DFT results

- amorphous SiO2 with 4.1×10¹⁴ OH/cm², reaction O-H* + Hf(OtBu)4 → O-Hf(OtBu)3* + tBuOH (Hf(OtBu)4 = tetrakis(tert-butoxo)hafnium) at a full inhibitor layer of trimethoxy(propyl)silane (bound by Si(nPr)(OMe)3 + H* → SiC5H13O2* + CH4O; 2.8 per nm²), 1.45 nm² cell, gas at 10 Pa: transition-state theory on optB88-vdW//r2SCAN+rVV10 (remark: not checked against measurements; from a constrained structure, not a true saddle; one patch of a glass that a learned potential made; the slab has a lower form; with estimated vibrations) Ea(from adsorbed state, 250 °C) in the Arrhenius rate law 4.77 eV, log10 of the forward rate constant from the adsorbed state (s⁻¹) at 250 °C -37.3, lg of the reactive collision probability at the surface at 250 °C -47.1